Crystal  Space group  Functional  Imaginary part of the interband dielectric function at 3 eV  Imaginary part of the interband dielectric function at 5 eV
tetragonal Nb4CoAs  P4/mcc  DFT-r2SCAN  22  12